Computed values

rhombohedral Cu$_3$K$_2$CsAs$_2$ (R$\bar{3}$m, rhombohedral) by DFT-r2SCAN => bulk modulus B 26 GPa
monoclinic Sc$_6$O$_5$ (C2/m, monoclinic) by DFT-r2SCAN => bulk modulus B 166 GPa
rhombohedral TlMg$_3$Y$_4$ (R$\bar{3}$m, rhombohedral) by DFT-r2SCAN => bulk modulus B 49 GPa
Co2HfAl (Fm-3m) by DFT-r2SCAN => bulk modulus B 162 GPa
α-dicobalt silicide by DFT-r2SCAN => bulk modulus B 237 GPa
monoclinic SrLaO$_4$ (Cm, monoclinic) by DFT-r2SCAN => bulk modulus B 67 GPa
tetragonal In$_4$GeS$_3$ (I4/mmm, tetragonal) by DFT-r2SCAN => bulk modulus B 67 GPa
cubic Tl$_3$TaSe$_4$ (thallium tantalum selenide) (I$\bar{4}$3m, cubic) by r²SCAN+rVV10 => bulk modulus B 26 GPa
rhombohedral LaTlSe$_2$ (R$\bar{3}$m, rhombohedral) by r²SCAN+rVV10 => bulk modulus B 41 GPa
Ti4PdZn (P4/mmm) by DFT-r2SCAN => bulk modulus B 135 GPa
hexagonal Sr$_4$OCl$_6$ (strontium oxychloride) (P6$_3$mc, hexagonal) by DFT-r2SCAN => bulk modulus B 39 GPa
monoclinic Mo$_4$FeSr$_5$O$_{15}$ (C2/m, monoclinic) by DFT-r2SCAN => bulk modulus B 180 GPa